DFT results

## Li5Cu2Ge2 (P-3m1), (11-20) surface
r2SCAN results
remark: on (11−20), with the saddle 0.82 eV below the gas
ΔE‡_diss from H2O(g) (r²SCAN): 0.00 eV